DFT results

Within optB88-vdW//rev-vdW-DF2, MoCl5 on the (110) surface of molybdenum precovered with 5.3 chlorine atoms per nm² (1.12 nm² surface supercell) (remark: the same calculation in rev-vdW-DF2 missed its lab check on clean surfaces; the layer rearranges into a higher form than its reference, and a lower one may exist; it may split as it lands; an adsorbed state may be short-lived) is found to have a change in adsorbate binding energy from the clean surface (positive = weakened, negative = strengthened) of 1.72 eV.